With DFT (PBEsol), we obtain for ordered Cs0.5Na0.5MgAs [P4mm, #99] a lowest Γ-point phonon frequency excluding acoustic modes (imaginary reported as negative) of 61.58 cm-1.